Calculations on rhombohedral Ba2CdCu (R3m, no. 160) with HSE06 yield a ΔHf of -0.15 eV per atom.
As measured, unstrained PdSi (B31, Pnma) has a band gap of 0 eV (a metal, no gap). With optB88-vdW, we obtain for MnP-type palladium monosilicide (Pnma, no. 62) (-3.6% equibiaxial strain in (100), other strain components zero) a calculated Eg of 0.00 eV.